Calculated properties

Q: What does r2SCAN give for the neutral O vacancy (site 6 of 8) in sodium trivanadate (#11) (48-atom cell)?
A: The net spin moment of the cell is 2 μB and the largest spin moment on one atom is 0.706 μB.

Q: What does PBE give for a (1 1 0)-oriented surface of ScCoTe (#216) (8.6 Å film) (remark: doubtful: the gap is so narrow that the bands may be crossed or inverted)?
A: The theoretical smallest direct gap is 0.133 eV.

Q: What does r2SCAN+D3(BJ) give for γ-gallium selenide?
A: The mean electron mass is 0.14 electron masses.
Experiment gives GaSe (hexagonal, P63/mmc) an electron mass of 1.6 m_e (along c).

Task: estimate the r2SCAN+rVV10 result for Sn14GeC (#216).
Answer: density of states within about 0.4 eV of the Fermi level 0.209 states/eV per atom and energy of mixing from Sn7Ge and Sn7C in the P-43m structure 13.03 meV/atom